First-principles data

According to r2SCAN+rVV10, the removal of one surface atom as GeH4(g) on Ge(111), with one H on each top Ge atom, after adsorbing 3.2 H per nm² (1.25 nm² cell) (remark: not checked against measurements; a rebuilt layer, which a real surface needn't reach; an upper bound) has a removal energy (at the easiest site found, with any ligands taken from the surface) of 1.55 eV. At the r2SCAN+rVV10 level, the removal of one surface atom as H2O(g) on fluorinated rutile GeO2(110), with 5.6 terminal F and 5.6 bridging F per nm², after adsorbing 7.5 HF per nm² (1.07 nm² cell) (remark: not checked against measurements; a rebuilt layer, which a real surface needn't reach; an upper bound; sensitive to the slab's thickness) shows a removal energy (at the easiest site found, with any ligands taken from the surface) of 1.81 eV. At the r2SCAN+rVV10 level, the removal of one surface atom as SiI4(g) on 4H-SiC(0001):H (1 ML H on the top Si layer) after substitution of 12.2 H nm⁻² by I (0.98 nm² cell) (remark: not checked against measurements; a rebuilt layer, which a real surface needn't reach; an upper bound; on the hexagonally stacked one of this polytype's two terraces) shows a removal energy (at the easiest site found, with any ligands taken from the surface) of 0.00 eV. At the HSE06//r2SCAN+rVV10 level, the removal of one surface atom as CO(g) on diamond(111), with one H on each top C atom, after adsorbing 1.1 O per nm² (0.88 nm² cell) (remark: not checked against measurements; an upper bound) shows a removal energy (at the easiest site found, with any ligands taken from the surface) of 4.96 eV. At the rev-vdW-DF2//r2SCAN+rVV10 level, the removal of one surface atom as GeH3(g) on Si0.5Ge0.5(100)-(2×1), with one H on each dimer atom, after adsorbing 4.9 HCl per nm² (1.23 nm² cell) (remark: not checked against measurements; a rebuilt layer, which a real surface needn't reach; an upper bound; one random arrangement of the alloy) shows a removal energy (at the easiest site found, with any ligands taken from the surface) of 2.71 eV. According to HSE06//r2SCAN+rVV10, the removal of one surface atom as H2O(g) on fluorinated anatase TiO2(101), with 5.2 terminal F and 5.2 bridging F per nm², after adsorbing 6.9 HF per nm² (1.16 nm² cell) (remark: not checked against measurements; a rebuilt layer, which a real surface needn't reach; an upper bound) has a removal energy (at the easiest site found, with any ligands taken from the surface) of 0.94 eV. According to HSE06//r2SCAN+rVV10, the removal of one surface atom as GaF3(g) on GaN(10-10) passivated by one NH2 on each outermost Ga and one H on each outermost N, with 8.1 HF per nm² adsorbed (0.99 nm² cell) (remark: not checked against measurements; an upper bound) has a removal energy (at the easiest site found, with any ligands taken from the surface) of 3.68 eV. At the rev-vdW-DF2//r2SCAN+rVV10 level, the removal of one surface atom as H2O(g) on rearranged form of bare monoclinic ZrO2(001), after adsorbing 11.2 HBr per nm² (1.07 nm² cell) (remark: not checked against measurements; a rebuilt layer, which a real surface needn't reach; an upper bound) shows a removal energy (at the easiest site found, with any ligands taken from the surface) of 1.37 eV. At the r2SCAN+rVV10 level, the removal of one surface atom as MoBr5(g) on Mo(211) slab, initially bare, with Br surface coverage of 12.4 atoms per square nanometre (0.97 nm² cell) (remark: not checked against measurements; a rebuilt layer, which a real surface needn't reach; an upper bound; r2SCAN+rVV10's magnetism here may be an artefact) shows a removal energy (at the easiest site found, with any ligands taken from the surface) of 1.43 eV. According to HSE06//r2SCAN+rVV10, the removal of one surface atom as GaCl3(g) on rearranged configuration of a-InGaZnO4 with surface OH after HCl adsorption at 5.2 molecules/nm² (1.16 nm² cell) (remark: not checked against measurements; a rebuilt layer, which a real surface needn't reach; an upper bound; one patch of a glass that a learned potential made) has a removal energy (at the easiest site found, with any ligands taken from the surface) of 3.50 eV. According to RPBE//r2SCAN+rVV10, the removal of one surface atom as ZrF(g) on ZrN(100), bare before modification, with each of 1.2 N per nm² replaced by 3 F (0.84 nm² cell) (remark: not checked against measurements; an upper bound) has a removal energy (at the easiest site found, with any ligands taken from the surface) of 7.29 eV. According to RPBE//r2SCAN+rVV10, the removal of one surface atom as HfF4(g) on fluorinated monoclinic HfO2(001), with 7.6 bridging F per nm², after replacing 0.9 O per nm² by 2 F each (1.05 nm² cell) (remark: not checked against measurements; a rebuilt layer, which a real surface needn't reach; an upper bound; the starting surface has a lower form) has a removal energy (at the easiest site found, with any ligands taken from the surface) of 2.41 eV. At the rev-vdW-DF2//r2SCAN+rVV10 level, the removal of one surface atom as In(g) on initially bare InP(110), after adsorbing 2.7 N per nm² (1.47 nm² cell) (remark: not checked against measurements; a rebuilt layer, which a real surface needn't reach; an upper bound) shows a removal energy (at the easiest site found, with any ligands taken from the surface) of 3.83 eV. According to r2SCAN+rVV10, the removal of one surface atom as Al(g) on Al(100) slab, initially bare, with N surface coverage of 9.4 atoms per square nanometre (1.27 nm² cell) (remark: not checked against measurements; a rebuilt layer, which a real surface needn't reach; an upper bound) has a removal energy (at the easiest site found, with any ligands taken from the surface) of 4.39 eV. At the RPBE//r2SCAN+rVV10 level, the removal of one surface atom as SiF4(g) on F/CoSi2(111) (Si-Co-Si trilayer termination) at 3.6 F nm⁻², from the clean surface (1.10 nm² cell) (remark: not checked against measurements; an upper bound) shows a removal energy (at the easiest site found, with any ligands taken from the surface) of 0.39 eV. At the r2SCAN+rVV10 level, the removal of one surface atom as NH3(g) on rearranged form of amorphous Si3N4 with F and NH, after adsorbing 5.2 HF per nm² (1.16 nm² cell) (remark: not checked against measurements; a rebuilt layer, which a real surface needn't reach; an upper bound; one patch of a glass that a learned potential made) shows a removal energy (at the easiest site found, with any ligands taken from the surface) of 1.28 eV. At the HSE06//r2SCAN+rVV10 level, the removal of one surface atom as H2O(g) on rearranged form of α-cristobalite SiO2(101) with NH2, after adsorbing 2.5 HF per nm² (1.63 nm² cell) (remark: not checked against measurements; an upper bound; the surface is metastable, as it has a lower form) shows a removal energy (at the easiest site found, with any ligands taken from the surface) of 5.14 eV. At the RPBE//r2SCAN+rVV10 level, the removal of one surface atom as NbS(g) on Nb(110) slab, initially bare, with S surface coverage of 19.6 atoms per square nanometre (0.92 nm² cell) (remark: not checked against measurements; a rebuilt layer, which a real surface needn't reach; an upper bound) shows a removal energy (at the easiest site found, with any ligands taken from the surface) of 3.20 eV. According to rev-vdW-DF2//r2SCAN+rVV10, the removal of one surface atom as GaH3(g) on H/GaAs(110) with 4.4 H atoms nm⁻² adsorbed on the originally clean surface (1.35 nm² cell) (remark: not checked against measurements; an upper bound) has a removal energy (at the easiest site found, with any ligands taken from the surface) of 3.64 eV. According to r2SCAN+rVV10, the removal of one surface atom as SiF4(g) on C54-TiSi2(001), restructured from the clean surface, after adsorbing 7.7 F per nm² (1.57 nm² cell) (remark: not checked against measurements; a rebuilt layer, which a real surface needn't reach; an upper bound) has a removal energy (at the easiest site found, with any ligands taken from the surface) of 0.84 eV. According to r2SCAN+rVV10, the removal of one surface atom as AlF3(g) on hydroxylated α-Al2O3(1-102), with 4.1 terminal OH and 4.1 bridging OH per nm², after adsorbing 3.3 HF per nm² (1.22 nm² cell) (remark: not checked against measurements; an upper bound; the starting surface has a lower form) has a removal energy (at the easiest site found, with any ligands taken from the surface) of 6.72 eV. According to rev-vdW-DF2//r2SCAN+rVV10, the removal of one surface atom as WO2Cl2(g) on initially bare monoclinic WO3(001), after replacing 1.8 O per nm² by 2 Cl each (1.08 nm² cell) (remark: not checked against measurements; an upper bound) has a removal energy (at the easiest site found, with any ligands taken from the surface) of 3.05 eV. According to rev-vdW-DF2//r2SCAN+rVV10, the removal of one surface atom as Rh(g) on Rh(100) slab, initially bare, with Cl surface coverage of 0.9 atoms per square nanometre (1.15 nm² cell) (remark: not checked against measurements; an upper bound) has a removal energy (at the easiest site found, with any ligands taken from the surface) of 6.60 eV. At the rev-vdW-DF2//r2SCAN+rVV10 level, the removal of one surface atom as Cu(g) on Cu(100) slab, initially bare, with F surface coverage of 23.7 atoms per square nanometre (1.01 nm² cell) (remark: not checked against measurements; a rebuilt layer, which a real surface needn't reach; an upper bound) shows a removal energy (at the easiest site found, with any ligands taken from the surface) of 3.76 eV.